Computed values

elementary step CH₃CH₂I(ad) → C₂H₅(ad) + I(ad) on acac-modified Ir(111) (ligand density 3.1 nm⁻²), 1.61 nm² cell, acac: acetylacetonate by r²SCAN+rVV10//rev-vdW-DF2 (remark: the same calculation in rev-vdW-DF2 missed its lab check on clean surfaces' barriers; the layer has a lower arrangement that the search missed; the layer rearranges into a higher form than its reference, and a lower one may exist; the search may have missed a lower arrangement of the layer; further bonds break past the saddle) => energy barrier for the surface reaction from the adsorbed initial state 0.61 eV, ETS − E(gas-phase reactant) 0.20 eV
TiSi₂(131) surface step SiBrCH₃(ad) → SiCH₃(ad) + Br(ad) (Strukturbericht C54, Si/Ti-terminated, cell edges a < b < c) by optB88-vdW//rev-vdW-DF2 (remark: the same calculation in rev-vdW-DF2 missed its lab check) => energy barrier for the surface reaction from the adsorbed initial state 0.03 eV
reaction Cu(Cp)* → Cu* + (Cp)* on Al/Cu-terminated η2-CuAl(001) (axes b < c < a) by r²SCAN+rVV10//rev-vdW-DF2 (remark: the same calculation in rev-vdW-DF2 missed its lab check) => energy barrier for the surface reaction from the adsorbed initial state 0.76 eV
the reaction MoCl5* → MoCl4* + Cl* on Si-terminated tetragonal MoSi2(112) precovered with 4.8 Cl per nm², 1.24 nm² cell by RPBE//rev-vdW-DF2 (remark: the surface itself rearranges; the layer rearranges into a higher form than its reference, and a lower one may exist; it may split as it lands; the reactant is unbound in this method, so this means little) => energy barrier for the surface reaction from the adsorbed initial state 0.50 eV
splitting of Mo(acac)2 adsorbed on Mo(111) into surface-bound Mo(CH₃C(O)CHC(CH₂)O)(acac) and one H adatom, acac: acetylacetonate by optB88-vdW//rev-vdW-DF2 (remark: the same calculation in rev-vdW-DF2 missed its lab check) => energy barrier for the surface reaction from the adsorbed initial state 0.72 eV
the reaction Cu(dmap)* → Cu(CH3N(CH2)CH2CH(CH3)O)* + H* on Al/Cu-terminated θ-CuAl2(101), dmap: 1-dimethylamino-2-propoxide by rev-vdW-DF2 (remark: this method missed its lab check) => energy barrier for the surface reaction from the adsorbed initial state 1.87 eV
cleavage of the AlH₂–acac bond of adsorbed AlH₂(acac) on the Al-terminated (100) surface of NiAl, acac: acetylacetonate by RPBE//rev-vdW-DF2 (remark: a bond is so stretched that an adsorbate may be little more than its pieces) => energy barrier for the surface reaction from the adsorbed initial state 0.75 eV
the reaction HCOOH* → COOH* + H* on Ru(0001) precovered with 2.9 PF3 per nm², 1.02 nm² cell by r²SCAN+rVV10//rev-vdW-DF2 (remark: the same calculation in rev-vdW-DF2 missed its lab check on clean surfaces' barriers) => energy barrier for the surface reaction from the adsorbed initial state 0.22 eV, reverse Ea relative to isolated adsorbed products 0.94 eV, transition-state destabilisation relative to the clean surface, both energies referenced to the gas (positive = less stable) 0.04 eV
reaction TaHCp2(NH)* → TaHCp2* + NH* on N-terminated ε-TaN(10-11) by rev-vdW-DF2 (remark: this method missed its lab check) => energy barrier for the surface reaction from the adsorbed initial state 0.69 eV
*CHCHN → *C₂H₂ + *N on Ni₂Al₃(101̄1) (Al-terminated) by r²SCAN+rVV10//rev-vdW-DF2 (remark: the same calculation in rev-vdW-DF2 missed its lab check; the surface itself rearranges; a much lower path may exist) => energy barrier for the surface reaction from the adsorbed initial state 1.31 eV
SiH₂Cl₂* dissociating to SiH₂Cl* + Cl* on Ni/Si-terminated NiSi(111) at 1.3 iPr-amd/nm², 1.54 nm² cell, iPr-amd: N,N'-diisopropylacetamidinate by rev-vdW-DF2 (remark: this method missed its lab check on clean surfaces' barriers) => energy barrier for the surface reaction from the adsorbed initial state 0.53 eV, reverse Ea relative to isolated adsorbed products 1.69 eV, ETS − E(gas-phase reactant) 0.01 eV
the reaction Al(CH3)3* → Al(CH3)2* + CH3* on Al-terminated RuAl(100) precovered with 3.1 (Cp) per nm², 1.61 nm² cell by optB88-vdW//rev-vdW-DF2 (remark: the same calculation in rev-vdW-DF2 missed its lab check on clean surfaces' barriers; the barrier may be far too high, as the path may not begin at the reactant's lowest pose) => energy barrier for the surface reaction from the adsorbed initial state 1.66 eV, ETS − E(gas-phase reactant) 0.85 eV